{"formula": "Mn3Fe3Ni4", "sg": "P4/mmm", "case": "uniaxial strain ∥ [110]: +3.6%, transverse dimensions constant", "xc": "MEAM (force field)", "energy relative to the unstrained cell [meV/atom]": 9.336, "uniaxial stress, positive in tension [GPa]": 6.864}
{"formula": "HfZr2SiO8", "sg": "I-4", "case": "+4.5% shear strain between [001] and [100]", "xc": "PBE", "remark": "doubtful", "mean electron mass [m_e]": 2.85}
{"formula": "Zr2Ni3Si", "sg": "P63/mmc", "xc": "PBE", "volume [Å³/atom]": 14.2}
{"formula": "In4PAs3", "sg": "Cm", "xc": "HSE06", "computed smallest direct gap [eV]": 0.634}